Simulation summary

1. low-density a-InGaZnO4 (ρ = 4.75 g/cm³), In atom (neighbours O at 2.07, 2.15 and 2.23 Å; nearest metal Zn at 3.19 Å; 2.91 Å from the defect) with the most spin in its sphere at an O vacancy holding one H (charge 0; as H on metal; the missing O was bonded to 2 In, 1 Ga and 1 Zn; nearest metals Zn at 2.0 Å, Ga at 2.2 Å, In at 2.6 Å, In at 2.9 Å and Ga at 3.2 Å): r2SCAN (remark: a learned potential made the glass; this form is never the stable one in HSE06) net s spin on the atom (in its PAW sphere) 0.218 electrons, net p spin on the atom (in its PAW sphere) 0.089 electrons, net d spin on the atom (in its PAW sphere) -0.001 electrons
2. (101)-oriented alpha-cristobalite SiO2 with 4.9 Q3 Si-OH surface sites per nm², band of the Mo-O stretch of O bonded to Mo and Si (mixed with the Si-O stretch of O bonded to Mo and Si; one mode per cell) at the reacting site before the step O-MoCl4* + H2O → O-MoCl3(OH)* + HCl (earlier: MoCl5 binds at O-H and loses Cl as HCl), cell covering 1.6 square nanometres: PBEsol (remark: not checked against measurements) infrared intensity (per cell, field normal to the surface) 470 km/mol
3. gallium nitride (#186), ordered substitutional alloy with Al occupying 1/6 of the Ga sites, wurtzite-type, uncharged Ga5AlN6 cell in space group P31m, under pure shear stress along [-12-10] on (10-10), remaining stresses relaxed: r2SCAN volume change (at 21% shear strain) -1.3 %, volume change (at 24.5% shear strain) -2.0 %, volume change (at 28% shear strain) -2.8 %, volume change (at 31.5% shear strain) -3.9 %
4. interstitial H in amorphous In-Ga-Zn-O with an In:Ga:Zn atomic ratio of 1:3:6, sample #2 (154 atoms), Fermi level at the CBM, relative to ½H2: r2SCAN (remark: a learned potential made the glass; the activation energy is too high, to judge by measurements) lowest formation energy plus long-range migration barrier (charge +1) 0.17 eV
5. uncovered (110) face of tungsten, Si atom (bonded to O and 3 C) of intact adsorbed SiMe3(OMe), coverage 0.88 × 10¹⁴ cm⁻²: r²SCAN ΔSCF on r²SCAN+rVV10 geometries (remark: not checked against measurements) initial-state part of the Si 2p3/2 shift (relative to Si bonded to O and 3 C in gaseous SiMe3(OMe), after adding the adsorbate-free surface's work function) 2.00 eV
6. zinc-blende SiGe (F-43m), interstitial O, an ordered alloy, charge 0, Cs symmetry: HSE06 at r²SCAN's lattice bond length O-Si (at the defect, 64-site cell, one k-point) 1.604 Å
7. decomposition of surface-bound SiCl(CH3)3 to surface-bound Si(CH3)3 and chlorine adatom on Ru(0001): r²SCAN+rVV10//rev-vdW-DF2 (remark: the same calculation in rev-vdW-DF2 missed its lab check) activation barrier from the adsorbed reactant 0.57 eV, energy of the transition state relative to the gas-phase reactant -0.31 eV
8. gaseous GeCl3(NMe2), name: trichloro(dimethylamino)germane: ωB97M-V//ωB97X-D3(BJ) N 2p share of the orbital emptied by vertical ionization 68 %, H 1s share of the orbital emptied by vertical ionization 17 %, Cl 3p share of the orbital emptied by vertical ionization 6 %, C 2p share of the orbital emptied by vertical ionization 4 %, root-mean-square radius of the orbital emptied by vertical ionization 1.6 Å